{"compound": "W3Ti3SiGe2", "space_group": "P-62m", "method": "PBE", "average volume per atom [Å^3/atom]": 16}